Simulation summary

When monoclinic WNbVCrC3 (space group Pm) is calculated with r2SCAN (remark: doubtful: the cells may be in different spin or electronic states, so their differences needn't come from the stated change), the energy of mixing from WNbV2C3 and WNbCr2C3 in the R3m structure is 26.57 meV/atom.